Simulation summary

compound	space group	case	functional	remark	result
CuAu-ordered GaAlAs2	P-4m2	Na on Al's site, an ordered alloy	HSE06	may be too deep	zero phonon line (electron capture at charge -1) 1.16 eV; relaxation energy (electron capture at charge -1) 0.25 eV; mean phonon energy (electron capture at charge -1) 25 meV; lower bound on the Huang Rhys factor (electron capture at charge -1) 9.9; classical barrier to nonradiative capture (electron capture at charge -1) 0.82 eV; emission peak if radiative (electron capture at charge -1) 0.91 eV
IGZO	R3m	Ga-site Ca (Ca_Ga)	HSE06	not checked against measurements	zero phonon line (electron capture at charge 0) 2.46 eV; relaxation energy (electron capture at charge 0) 0.97 eV; mean phonon energy (electron capture at charge 0) 47 meV; lower bound on the Huang Rhys factor (electron capture at charge 0) 20.7; classical barrier to nonradiative capture (electron capture at charge 0) 0.58 eV; emission peak if radiative (electron capture at charge 0) 1.49 eV
2H-tungsten(IV) sulfide	-	W-site Al (Al_W)	HSE06	a lower state may be missing; not checked against measurements	zero phonon line (electron capture at charge 0) 1.26 eV; relaxation energy (electron capture at charge 0) 0.06 eV; emission peak if radiative (electron capture at charge 0) 1.20 eV; emission width at 300 K (electron capture at charge 0) 0.13 eV
2H-tungsten(IV) selenide	-	Se-site C (C_Se)	r2SCAN+rVV10 with HSE06 band edges	-	zero phonon line (hole capture at charge -1) 0.81 eV; relaxation energy (hole capture at charge -1) 0.05 eV; emission width at 300 K (hole capture at charge -1) 0.12 eV
monoclinic HfO2	P21/c	Gd on Hf's site	r2SCAN with HSE06 band edges + a polaron self-interaction correction	a charge may not be stable; this method missed its lab check on levels	zero phonon line (electron capture at charge 0) 4.95 eV; relaxation energy (electron capture at charge 0) 1.03 eV; mean phonon energy (electron capture at charge 0) 49 meV; lower bound on the Huang Rhys factor (electron capture at charge 0) 21.1; classical barrier to nonradiative capture (electron capture at charge 0) 3.74 eV; emission width at 300 K (electron capture at charge 0) 0.61 eV
wurtzite AlN	P63mc	Cr on Al's site	HSE06	this method missed its lab check on levels	zero phonon line (electron capture at charge +1) 3.11 eV; relaxation energy (electron capture at charge +1) 0.92 eV; mean phonon energy (electron capture at charge +1) 94 meV; lower bound on the Huang Rhys factor (electron capture at charge +1) 9.7; classical barrier to nonradiative capture (electron capture at charge +1) 1.31 eV; emission peak if radiative (electron capture at charge +1) 2.19 eV
2H-molybdenum(IV) selenide	-	interstitial B atom (B_i)	DD-RSH-CAM	a lower state may be missing; this method missed its lab check on levels	zero phonon line (hole capture at charge -1) 0.71 eV; relaxation energy (hole capture at charge -1) 0.33 eV; mean phonon energy (hole capture at charge -1) 48 meV; lower bound on the Huang Rhys factor (hole capture at charge -1) 6.9; classical barrier to nonradiative capture (hole capture at charge -1) 0.11 eV; emission peak if radiative (hole capture at charge -1) 0.38 eV
4H-SiC	P63mc	Gd on Si's site, on the 2a site with 4 C neighbours at a mean 1.88 Å	DD-RSH-CAM	this method missed its lab check on levels	zero phonon line (electron capture at charge 0) 2.35 eV; relaxation energy (electron capture at charge 0) 0.50 eV; mean phonon energy (electron capture at charge 0) 74 meV; lower bound on the Huang Rhys factor (electron capture at charge 0) 6.7; classical barrier to nonradiative capture (electron capture at charge 0) 1.74 eV; emission peak if radiative (electron capture at charge 0) 1.86 eV